First-principles data

## AuCd (space group Pnma), in the unit cell of AuGa
PBEsol results
minimum optical phonon frequency ω_min at the Γ point (imaginary modes negative): 46.27 1/cm

## Sn2CuIn (space group P4/mmm)
PBEsol results
remark: doubtful
Fermi velocity averaged over the Fermi surface: 9.557 10⁵ m/s